formula  system  method  remark  IR intensity increase ΔI per cell, as one line of the same peak height [km/mol]
α-cristobalite SiO2(101) with 4.9 single silanols per nm²  gain peak (mostly the O-H stretch of weakly hydrogen-bonded OH bonded to Si) in the infrared difference spectrum (after less before, reacting groups only, field normal to the surface, 20 cm-1 line width) of the step Y-O-H* + HfCl4 → Y-O-HfCl3* + HCl (earlier: YCp3 binds at O-H and loses Cp as CpH, then H2O replaces the grafted group's Cp with OH, releasing CpH (twice)), 1.6 nm² cell  r²SCAN+rVV10  not checked against measurements; one OH had gained or lost an atom beforehand, which the equation doesn't show; noisy force constants; the product may have lower forms  110
Si(001)-2×1 surface without adsorbates  gain peak (mostly the As-H stretch of AsH2 bonded to Ge; the lower in wavenumber of 2 such) in the infrared difference spectrum (after less before, reacting groups only, field normal to the surface, 20 cm-1 line width) of the step AsH3(g) → AsH2* + H* (at neighbouring atoms of two dimers in one row (bare Ge and bare Ge)), supercell cross-section 2.4 nm²  r²SCAN+rVV10  not checked against measurements; the product may have lower forms  1.1